Calculated properties

r2SCAN ΔSCF predicts that the metal atom (of those within 4 Å) whose 1s level changes most at an O vacancy (charge +2) in amorphous In-Ga-Zn oxide (In:Ga:Zn = 4:2:3) (remark: not checked against measurements; a learned potential made the glass; some sites aren't minima in HSE06; some sites include a lasting rearrangement of the glass) has a 1σ scatter in ΔE_B(Zn 2p) over 11 sites where the atom is Zn of 0.37 eV.
r2SCAN+rVV10 gives the reaction aniline → C6H6N* + H* (by C-H scission) on clean C54-TiSi2(001) (slab cell with a surface area of 1.57 nm²) (remark: not checked against measurements; the slab has a lower form) an energy of the adsorbed products relative to the separated reactants of -1.38 eV.
transition-state theory on ωB97M-V//r2SCAN+rVV10 predicts that the reaction O-H* + Si(OEt)4 → O-Si(OEt)3* + EtOH (first ligand exchange) on α-cristobalite SiO2(101) with 4.9 single Si-OH groups per nm² (lateral cell area of 1.63 nm²) (remark: r2SCAN+rVV10 missed its lab check on barriers) has a log k (base 10, s⁻¹) referenced to the adsorbed state, T = 100 °C of -4.8, a log k (base 10, s⁻¹) referenced to the adsorbed state, T = 200 °C of -1.1, a log k (base 10, s⁻¹) referenced to the adsorbed state, T = 300 °C of 1.2 and a log k (base 10, s⁻¹) referenced to the adsorbed state, T = 400 °C of 2.9.
ωB97M-V//ωB97X-D3(BJ) gives the electron-induced ion-pair dissociation of gaseous AlH3(C2H4) into C2H4⁺ and AlH3⁻ (remark: not checked against measurements) a thermodynamic energy threshold E_thr at 0 K of 10.42 eV.
r2SCAN predicts that an In atom (bonded to 5 O; 3.16 Å from the defect) at an O vacancy holding two H (charge +2; as one H on metal and a hydroxyl; the missing O was bonded to 3 In; nearest metals In at 1.8 Å, In at 2.2 Å, In at 2.3 Å, In at 3.7 Å and In at 3.7 Å) in a-InGaO (In:Ga = 3:1) (remark: such values missed their lab check, which had only other elements; a learned potential made the glass) has a C_Q (e²qQ/h) of ¹¹⁵In of -418 MHz and an asymmetry parameter of the nuclear quadrupole interaction of 0.57.
HSE06 on r2SCAN geometries gives an O atom (bonded to 2 In and 2 Zn; to 1 In and 2 Zn without the defect; 3.10 Å from the defect) at an O vacancy holding one H (charge +1; as H on metal; the missing O was bonded to 1 In, 1 Ga and 2 Zn; nearest metals Zn at 1.9 Å, Ga at 1.9 Å, In at 2.2 Å, Zn at 2.4 Å and In at 3.4 Å) in amorphous InGaZnO_x (In/Ga/Zn molar ratio 1/1/2) (remark: such values missed their lab check; a learned potential made the glass) a nuclear quadrupole coupling constant C_Q of ¹⁷O of -2.42 MHz.
HSE06 predicts that Sb on Al's site in alpha-Al2O3 (space group R-3c) (in its lowest form at each charge) (remark: not checked against measurements) has a charge-state +2 relaxation volume, Fermi level pinned to the valence band edge of 9.4 Å^3, a relaxation volume in charge state +2 with the Fermi level at the conduction band minimum of 25.8 Å^3, a formation energy shift per percent of tensile biaxial (001) strain, q = +2, at E_F = E_V of -75 meV/% and a rate of change of formation energy with axial tensile strain, stress applied along [100] only, charge +2, electron chemical potential at the valence band maximum of -26 meV/%.
RPBE gives a normal Si-Si bond in the near-interface region of SiO2 on (001)-oriented Si (model 3) (1.6 Å into the Si from interface 1, total charge 0, reaction: Si-Si + H2 → Si-H + H-Si) (remark: one path at one site in one model; not checked against measurements) a transition-state energy, E_TS, with the bare neutral site and H2 in the gas phase as the energy zero of 2.56 eV and an E_FS − E(site⁰) − E(H2, gas) of 1.14 eV.
RPBE on r2SCAN geometries gives Al substituted at the W position in non-crystalline WN (arithmetic mean over sites) (remark: not checked against measurements; a learned potential made the glass; only 1 site gave a value; sites were chosen for an easy hop of the host's atom) a solute–vacancy binding energy for an adjacent W vacancy (positive = attraction) of -0.59 eV and a vacancy-hop activation energy relative to W self-diffusion (migration barrier difference minus binding energy) of -0.98 eV.
LDA on r2SCAN+rVV10 geometries gives a shorted capacitor of wurtzite Al0.86Sc0.14N (0001) between Pt(111) electrodes (8 cation planes thick, ordered alloy with zigzag chains of the rarer cation, fcc Pt strained to fit the film, abrupt single-domain model) (remark: the same calculation in HSE06 missed its lab check) an electron SBH at the interface on the tail side of the polarization vector of 2.07 eV, an electron SBH at the interface on the head side of the polarization vector of 2.25 eV, a hole injection barrier at the electrode from which the polarization points away of 1.32 eV and a hole Schottky barrier height with polarization pointing toward the interface of 1.13 eV.
r2SCAN+rVV10 predicts that Al/1H-MoTe2 monolayer with one upper-face Te monovacancy (one Al atom, no substrate) (remark: not checked against measurements) has a through-layer migration barrier for an atom landing on the upper face, relative to its landing site of 3.22 eV and a through-sheet diffusion barrier from below, starting at the landing site of 1.15 eV.
detailed balance with unit sticking on optB88-vdW//rev-vdW-DF2 gives SiClI3 adsorbed on Ru/Si-terminated CsCl-type RuSi(110) (remark: the same calculation in rev-vdW-DF2 missed its lab check on binding energies; some starts fell apart, so it may be short-lived) a desorption rate constant at 200 °C, log10(k/s⁻¹) of 4.7, a desorption rate constant at 300 °C, log10(k/s⁻¹) of 6.8 and a desorption rate constant at 400 °C, log10(k/s⁻¹) of 8.3.
transition-state theory on r2SCAN+rVV10 gives bis(ethylcyclopentadienyl)ruthenium adsorbed on a full inhibitor layer of butanal (bound by butanal → C4H8O*; 0.9 per nm²) on amorphous Si3N4 with surface densities of 4.3 NH2 and 4.3 NH per nm² (slab cell with a surface area of 1.16 nm²) (remark: not checked against measurements; one patch of a glass that a learned potential made; the slab has a lower form; with estimated vibrations) an Arrhenius activation energy E_a,des for desorption of the intact molecule, T = 250 °C of 0.96 eV, a base-10 logarithm of the Arrhenius A factor for non-dissociative desorption in s⁻¹ at 250 °C of 18.2, a log10 k_des (k_des in s⁻¹) for desorption of the intact molecule at 150 °C of 6.8, a log10 k_des (k_des in s⁻¹) for desorption of the intact molecule at 250 °C of 9.0 and a log10 k_des (k_des in s⁻¹) for desorption of the intact molecule at 350 °C of 10.5.
ωB97M-V//ωB97X-D3(BJ) predicts that gaseous SiH(OEt)3 (name: triethoxysilane) (remark: not checked against measurements) has an IE_v of 10.28 eV and an adiabatic ionization energy of 9.48 eV.
HISS gives an O vacancy near the interface of amorphous HfO2 on amorphous InGa3Zn2O8 (1.7 Å into the amorphous InGa3Zn2O8 from interface 2, total charge +1, reaction: H in the O vacancy → the vacancy + H on a nearby anion) (remark: one path at one site in one model; more than one step, with one saddle converged; not checked against measurements) a forward activation energy of 1.21 eV and an energy of the transition state relative to the final state of 1.46 eV.
r2SCAN+rVV10 gives the hydroxylated monoclinic ZrO2(-111) surface bearing 4.5 bridging OH/nm², after 0.8 OH/nm² were substituted by Cl (A = 1.33 nm² per surface cell) a mean QTAIM (Bader) atomic charge of added Cl bonded to 1 Zr of -0.75 e and a mean Cl-Zr bond length for added Cl bonded to 1 Zr of 2.606 Å.
r2SCAN on r2SCAN+rVV10 geometries predicts that a C atom (bonded to 3 H and Si; one of 3 alike) of intact adsorbed SiMe3Cl on clean (110)-oriented RuAl surface (1.00 nm⁻² coverage) (remark: at best metastable, as a reacted form is lower; the hole is probably overscreened in this small cell; a charge-transfer final state, so the main line may lie higher) has a QTAIM charge of C in the presence of the core hole, including the hole's charge of -1.42 e and a change in adsorbate Bader electron population from the ground state to the core-hole state (overestimates electron transfer) of 0.56.
r2SCAN gives an extra Cu atom in amorphous GeO2 (charge +2, Fermi level at mid-gap, mean over cells' lowest sites) (remark: not checked against measurements; a learned potential made the glass) a formation energy in the Cu-rich limit (bulk Cu reference) of 1.17 eV and a solution energy relative to an isolated Cu atom of -2.73 eV.
ωB97X-D3(BJ) gives gaseous SeOBr⁺ (singlet, cation of: bromooxoselenium) a Se–O interatomic distance of 1.571 Å, a Se–Br interatomic distance of 2.209 Å and a bromine–selenium–oxygen angle of 108 deg.
scalar-relativistic CCSD(T) predicts that the Ni–Tl pair (neutral atoms, isolated) (lowest-energy state found, zero impact parameter, as a function of c.m. collision energy) (remark: not checked against measurements; lacks spin-orbit coupling, which matters here; less sure, as one determinant describes the pair poorly) has an apsis of the collision at 30 eV of 1.408 Å.
LAK on r2SCAN+rVV10 geometries gives 2H-WSe2 (P63/mmc) with Nb on 3.12% of the W sites (5.0×10²⁰ cm⁻³) (bulk layered crystal, periodic array of neutral dopants, at the undoped r2SCAN+rVV10 lattice, no spin-orbit coupling) (remark: not checked against measurements; the sampled k-points may miss some valleys) a hole Fermi energy measured down from the top of the valence band of 0.235 eV and an E_CBM − E_F of 1.402 eV.
rev-vdW-DF2//r2SCAN+rVV10 gives the reaction SiHCl3(g) → SiHCl2* + Cl* (dissociative adsorption; SiHCl2 goes to the C atom and Cl to the Si atom) at an atom of a step's edge and the lower terrace's nearest (bare Si and bare C) on otherwise hydrogen-covered (000-1) face of 4H-SiC with bilayer steps (lateral cell area of 2.62 nm²) (remark: not checked against measurements) an adsorption energy before reaction (negative if bound) of -0.61 eV and an E_rxn (product vs. separated reactants) of -1.98 eV.
HSE06 gives the Cl_O defect in a-In-Ga-Zn-O with a cation ratio of In:Ga:Zn = 3:2:1 (at the oxygen site bound to gallium at 1.86 and 1.95 Å and to indium at 2.15 Å before defect formation) (remark: a learned potential made the glass; not checked against measurements; one site in one model; includes a lasting rearrangement of the glass) an O-vacancy filling reaction energy vs. ½Cl2 (q_empty = 0, q_filled = +1, E_F at CBM, favorable below zero) of -2.98 eV and an O-vacancy filling reaction energy vs. ½Cl2 (q_empty = +2, q_filled = +1, E_F at CBM, favorable below zero) of -2.35 eV.
r2SCAN gives Ni3Mo (space group Pmmn) (structure optimized with r2SCAN, axes chosen so that b > c > a) a Sharvin conductance per unit area through the (111) plane of 0.692 ×10¹⁵ S/m².
PBEsol predicts that perovskite-type SrSnO3 ((111) layer biaxially strained by +2%, P21/c space group, pseudocubic axes a, b, c sorted from shortest to longest) (remark: the same calculation in PBEsol on the r2SCAN+rVV10 structure missed its lab check) has an electronic dielectric constant along a of 4.62, an ε_∞ along b of 4.62 and a high-frequency dielectric constant along c of 4.61.
r2SCAN with HSE06 band edges gives a substitutional S impurity at the O site in rhombohedral YOF (space group R-3m) (under the most favourable growth conditions for the dopant, Δμ_S = -4.06 eV and Δμ_O = -6.29 eV relative to the elemental phases) (remark: not checked against measurements) a formation energy at the VBM for charge state +2 of -1.24 eV, a formation energy at the VBM for charge state 0 of 2.48 eV, a formation energy at the VBM for charge state -1 of 8.47 eV, a formation energy at the VBM for charge state -2 of 14.61 eV, a formation energy at the VBM for charge state -3 of 21.02 eV and a formation energy at the VBM for charge state -4 of 27.65 eV.
rev-vdW-DF2 gives the dissociation of adsorbed SiI(CH3)3 into adsorbed Si(CH3)3 and I on Mo(110) (remark: not checked against measurements) a ΔE of reaction with adsorbates at infinite separation of -1.82 eV.
PBEsol gives Ti at the Σ5 (001) twist GB in fcc Ir (Γ = 1/0.74 atoms/nm²) (remark: the same calculation in r2SCAN missed its lab check) a segregation energy at the most stable site, relative to a substitutional site in bulk Ir (negative = favorable segregation) of -0.18 eV.
ωB97X-D3(BJ) gives gaseous SiOFBr⁻ (doublet, anion of: bromofluorooxosilicon) a zero-point energy E_ZP of 0.186 eV.
ωB97M-V//ωB97X-D3(BJ) predicts that the reactant complex (RC) of the oxidative addition RhCl(PF3)2(g) + CH4(g) → RhH(CH3)Cl(PF3)2(g) (total electron spin 0) (remark: not checked against measurements) has a relative enthalpy at 298 K (vs. separated reactants) of -44.0 kJ mol⁻¹.
RPBE//r2SCAN+rVV10 gives the reaction GaCH3(g) → GaCH3* (adsorption of a growth species) on clean InP(001)-2×4 with mixed dimers (2.77 nm² cell) (remark: not checked against measurements; a bond of the slab itself opens) an adsorption energy E_ads (negative if bound) of -1.14 eV.
r2SCAN + transition-state theory with a kT/h prefactor predicts that regular O atom near the a-Al2O3/a-InGaZnO4 interface (3.9 Å into the amorphous InGaZnO4 from interface 2, total charge +1, reaction: O-H → H on another O, sought towards the channel's middle) (remark: one path at one site in one model; may include a change elsewhere in the stack; the products have a lower arrangement; not checked against measurements) has a decadic logarithm of the ZPVE-corrected rate constant of the reverse reaction in s⁻¹ at 125 °C of 4.8 and a decadic logarithm of the ZPVE-corrected rate constant of the reverse reaction in s⁻¹ at 400 °C of 8.4.